compound, symmetry, method, computed direct band gap [eV]
W2(HPO4)3(PO4), P1, HSE06, 1.32